Within LDA, cubic lead titanate (started as Pmmm) (remark: doubtful: it includes the strain energy of another functional's geometry) is found to have a ΔE relative to Pm-3m of 0.04 meV atom⁻¹.